DFT results

rock-salt lead(II) selenide (space group Fm-3m), Sr at the Pb position, with the pure elements as reservoirs
functional: HSE06 hybrid DFT
remark: not checked against measurements
defect formation enthalpy with the Fermi energy at midgap: -3.24 eV
favored charge state for the Fermi level at the gap center: 0.00 e
formation energy (charge 0, Fermi level at VBM): -3.24 eV

Ir-substituted Rh(100) (one host atom replaced in the top layer)
functional: rev-vdW-DF2
remark: this method missed its lab check on pure metals
formation energy of substitutional Ir on the Rh site (referenced to the elemental solids): 0.20 eV
energy change on moving the impurity to this site from an equivalent site 3.7 Å below the surface: 0.27 eV

amorphous oxide of In and Zn in the atomic ratio 5:1, In atom (bonded to 5 O; 3.45 Å from the defect) at an O vacancy holding two H (charge 0; as two H on metals; the missing O was bonded to 3 In; nearest metals In at 1.8 Å, In at 2.2 Å, In at 2.3 Å, In at 3.1 Å and In at 3.3 Å)
functional: HSE06 on r²SCAN geometries
remark: such values missed their lab check, which had only other elements; a learned potential made the glass; includes a lasting rearrangement of the glass
indium-115 quadrupolar coupling C_Q: -135 MHz

complex of one oxygen vacancy and 2 hydrogen atoms near the interface of orthorhombic-phase Hf0.5Zr0.5O2(100) on amorphous SiO2, 5.9 Å into the orthorhombic Hf0.5Zr0.5O2 from interface 1
functional: r2SCAN meta-GGA
remark: one site in one model; not checked against measurements
reaction energy for defect passivation by H2 molecules (negative for exothermic), Fermi level at gap centre of orthorhombic-phase Hf0.5Zr0.5O2: -0.34 eV

polar orthorhombic (Pca21) HfO2 with Nd on 6.25% of the cation sites and compensating vacancies on 1.56% of the O sites, (001) film at 0% biaxial strain, one quasi-random Hf30Nd2O63 cell
functional: DFT-LDA
remark: not checked against measurements
lattice parameter a: 5.206 Å
b: 5.000 Å
c: 5.036 Å

tetragonal (P42/nmc) Hf0.25Zr0.75O2 with Si on 6.25% of the cation sites, stress-free, one quasi-random Zr23Hf7Si2O64 cell
functional: r²SCAN+rVV10
remark: this method missed its lab check; a more distorted form of the stress-free polar phase is lower
relative energy (polar Pca2_1 phase = 0): -35.7 meV per formula unit

HfSSe/HfS2 heterobilayer (HfSSe on top, ordered S-Hf-Se from the bottom) under interlayer sliding from AbC AcB to AbC BaC stacking, sites lettered from the bottom, anions in capitals, strained to a common lattice
functional: r²SCAN+rVV10
remark: not checked against measurements
E_b in AbC BaC stacking: 16.23 meV/Å²
sliding barrier out of AbC BaC stacking: 12.56 meV per unit cell
energy barrier per unit area for interlayer sliding away from AbC BaC stacking: 1.085 meV/Å²
sliding barrier out of AbC AcB stacking: 11.56 meV per unit cell
maximum interlayer shear stress for sliding out of AbC BaC stacking: 255 MPa

amorphous oxide of In and Ga in the atomic ratio 1:2, O atom (bonded to 2 In and 1 Ga; to 2 In and 2 Ga without the defect; 3.68 Å from the defect) at interstitial H (charge -1; as a hydroxyl; nearest metals Ga at 2.5 Å, Ga at 2.6 Å, In at 2.8 Å, In at 3.0 Å and In at 3.1 Å)
functional: r2SCAN meta-GGA
remark: not checked against measurements; a learned potential made the glass; metals trap two of the electrons, and in HSE06 such forms are almost never as stable as charge +1; includes a lasting rearrangement of the glass; without the cell's charged background, about 0.2 eV higher per unit of positive charge; with the core hole its sign may differ
initial-state O 1s core-level binding energy shift relative to the O average in the defect-free film: -0.56 eV
O 1s binding energy shift without final-state effects, relative to the same atom in the absence of the defect: -0.91 eV

bare (111) face of Cu2O, O atom (bonded to H and C, and to Cu of the surface; donating an H bond to O) of intact adsorbed EtOH, coverage 0.81 per nm²
functional: r²SCAN ΔSCF on r²SCAN+rVV10 geometries
remark: its lab check passed, but had no case like this; another termination may be more stable; the surface is metastable, as it has a lower form; includes a rearrangement of the slab
E_B(O 1s) (adsorbate-free surface E_vac = 0, calibrated to one experimental line): 538.71 eV
O 1s binding energy shift relative to the substrate peak: 2.98 eV
O 1s core-level shift excluding final-state screening, relative to the same line of the substrate: 1.12 eV
final-state relaxation term in BE(O 1s) − BE(substrate O 1s): 1.86 eV

Si(001)-(2×1) slab with the remaining surface sites passivated by hydrogen, band of the Si-B stretch of BH2 bonded to Ge and Si (one mode per cell) at the reacting site after the step BH3(g) → BH2* + H* (at the two atoms of one dimer (bare Si and bare Ge)), 2.4 nm² cell
functional: DFT (PBEsol)
remark: not checked against measurements; other bonds also changed, which the equation doesn't show; the product may have lower forms; rough, from few k-points
infrared intensity per cell, sum of the two in-plane polarizations: 3.5 km/mol

gas-phase silylation Pt(MeCp)(CH3)3 + Si2Cl6 → Pt(SiCl3)(MeCp)(CH3)2 + SiCl3CH3
functional: PW6B95-D3(BJ)//ωB97X-D3(BJ)
remark: not checked against measurements; part of the path wasn't followed, so the barrier may be higher; a far lower saddle may exist
enthalpic barrier at 298 K from infinitely separated reactants along the singlet reaction path: 186.4 kJ mol⁻¹

Si–Br bond-breaking reaction of Si(SiH3)3–Br, a cluster model for Si following halogen-based etching, with HF2⁻(aq), 6 further explicit waters, etchant at 1 mol/L, associative path
functional: LC-ωPBE-D3(BJ)/SMD//B3LYP-D4
remark: this method missed its lab check; no saddle was found, so a constrained structure stands in for it
Gibbs free energy change ΔG on going from the separated reactants to the second TS (Si–Br scission) at 25 °C: -6.7 kJ mol⁻¹

rhombohedral perovskite lanthanum aluminum oxide, H–vacancy complex (H_i–V_La), charge -2, C2 symmetry
functional: r2SCAN meta-GGA
bond length r(H–O) in the defect centre: 0.970 Å
total magnetic moment (spin contribution): 0 μ_B

Ir(111) (clean surface), ordered monolayer of the amine C4H11N (R-NH2 → RNH2*, R = butyl), 5.24 molecules per nm², 1 per cell
functional: BEEF-vdW on rev-vdW-DF2 geometries
remark: not checked against measurements
work function Φ of the uncoated substrate: 5.72 eV

gas-phase conversion of Hf(CH3O)3(NH2) to Hf(CH3O)2(NH2)2 via protonolysis by NH3 with release of CH3OH
functional: ωB97X-D3(BJ)
length of the first reactant's hafnium–oxygen bond undergoing reaction: 1.94 Å
Mayer bond order (MBO) of the reactive Hf–O bond in the first reactant: 0.99
Hirshfeld partial charge on the Hf atom of the first reactant: 0.85 e
reacting H-N bond distance in reactant 2: 1.01 Å
Mayer bond order (MBO) of the reactive H–N bond in the second reactant: 1.00

4H-silicon carbide (space group P6_3mc), Sc–Be complex (Sc_Si–Be_Si), 4H polytype, charge -1, C1 symmetry, atom: the defect's Be, with 4 C as neighbours
functional: r2SCAN meta-GGA
remark: the structure may be metastable in r2SCAN; the structure changed as it relaxed
single-atom spring constant k_max along the stiffest direction with all other atoms clamped: 14.0 eV/Å²
on-site force constant along the intermediate principal axis (all other atoms fixed): 12.7 eV/Å²
on-site force constant along the softest direction (all other atoms fixed): 7.34 eV/Å²